DFT results

compound & space group & functional & remark & net magnetization [μB/atom] \\
\hline
PdBeSi & P-62m & r2SCAN & - & 0.00 \\
ErScSb & P4/nmm & PBE & 4f moments left out & 0.10 \\